Simulation summary

Q: What does r2SCAN give for BaAg₃Si₂ in C2/m, monoclinic?
A: The C11 is 101 GPa, the C12 is 40.9 GPa, the C13 is 66.1 GPa, the C22 is 100 GPa, the C23 is 50.0 GPa and the C33 is 98.7 GPa.

Task: estimate the r2SCAN result for Mg₃RhAu₂In₃ in P6̄2m, hexagonal.
Answer: C11 144 GPa, C12 81.5 GPa, C13 70.2 GPa, C33 77.4 GPa and C44 41.1 GPa

Q: What does r2SCAN give for γ-YPS in P2₁/c, monoclinic?
A: The C11 is 189 GPa, the C12 is 114 GPa, the C13 is 104 GPa, the C22 is 268 GPa, the C23 is 94.4 GPa and the C33 is 218 GPa.

Task: estimate the r2SCAN result for Sr₆Nb₂O₁₁ in P1, triclinic.
Answer: C45 1.8 GPa, C46 0.4 GPa and C56 0.0 GPa

Q: What does r2SCAN give for InGeNbO₆ in P4₂nm, tetragonal?
A: The C11 is 283 GPa, the C12 is 181 GPa, the C13 is 154 GPa, the C33 is 452 GPa, the C44 is 85.2 GPa and the C66 is 209 GPa.

Q: What does r2SCAN give for TaPd₆Al in P4/mmm, tetragonal?
A: The C11 is 296 GPa, the C12 is 158 GPa, the C13 is 157 GPa, the C33 is 285 GPa, the C44 is 113 GPa and the C66 is 118 GPa.

Task: estimate the r2SCAN result for YFeAl₂ in Cmcm, orthorhombic.
Answer: C11 148 GPa, C12 52.5 GPa, C13 89.1 GPa, C22 139 GPa, C23 35.6 GPa and C33 142 GPa

Task: estimate the r2SCAN result for zircon-type EuCrO₄.
Answer: C11 171 GPa, C12 24.4 GPa, C13 56.0 GPa, C33 223 GPa, C44 37.8 GPa and C66 7.2 GPa